DFT results

* V_O near the a-SiO2/a-InGaZnO4 interface, model 2, 0.4 angstroms inside the SiO2 (amorphous) from interface 1: HSE06 (remark: one site in one model; shallow levels aren't counted; includes a wider rearrangement of the stack) equilibrium trap charge state with E_F at E_v of a-InGaZnO4 2 e, stable charge q with the Fermi energy at the amorphous InGaZnO4 conduction-band edge 0.00 e
* V_O with added N near the a-Al2O3/a-InGaZnO4 interface, 2.0 angstroms inside the Al2O3 (amorphous) from interface 2: HISS (remark: one site in one model; shallow levels aren't counted; its depth differs with its charge) equilibrium trap charge state with E_F at E_v of a-InGaZnO4 3 e, stable charge q with the Fermi energy at the amorphous InGaZnO4 conduction-band edge -1 e
* interstitial O near the interface of amorphous HfO2 on amorphous InGaZnO4, 1.8 Å into the amorphous HfO2 from interface 1, bonded to 3 Hf at charge +2, bonded to 1 Ga + 2 Hf + 1 In at charge -2: r2SCAN (remark: one site in one model; shallow levels aren't counted; a charge that is stable in HSE06 wasn't tried in r2SCAN; the defect moves or rebonds away from this site; its depth differs with its charge) equilibrium trap charge state with E_F at E_v of a-InGaZnO4 0.00 e, stable charge q with the Fermi energy at the amorphous InGaZnO4 conduction-band edge -2 e